First-principles data

When TiSeO3F2 (P21/c) is calculated with r2SCAN+rVV10, the electrons per atom (filled shells, F 2p) is 5.5 and the band centre from the valence band top (filled shells, F 2p) is -3.18 eV. We ran r2SCAN meta-GGA on V12ZnGe3 (Pmmm) and found that its electrons per atom (filled shells, Ge 4p) is 3.3 and its band centre from the Fermi level (filled shells, Ge 4p) is -3.68 eV. We ran r2SCAN+rVV10 on triclinic C9H13NO10 (P-1) and found that its electrons per atom (filled shells, N 2p) is 3.5 and its band centre from the valence band top (filled shells, N 2p) is -6.56 eV. When BaLaMnSnO6 (Cm) is calculated with r2SCAN+U, the electrons per atom (filled shells, Mn 3d) is 4.9, the band centre from the valence band top (filled shells, Mn 3d) is -3.89 eV, the electrons per atom (filled shells, Sn 5s) is 0.6, the band centre from the valence band top (filled shells, Sn 5s) is -7.57 eV, the electrons per atom (filled shells, Sn 5p) is 0.9 and the band centre from the valence band top (filled shells, Sn 5p) is -4.94 eV.